Simulation summary

compound	space group	system	method	Mössbauer quadrupole coupling of osmium [mm/s]	Vzz(Os) [×10²¹ V/m²]	η of the EFG at Os
V8Os	I4/mmm, #139	Os-189 Mossbauer data	DFT-r2SCAN	6.51	9.13	0.00
Sr3OsO6	P-1, #2	Os-189 Mossbauer data	DFT-r2SCAN	-13.97	-19.6	0.05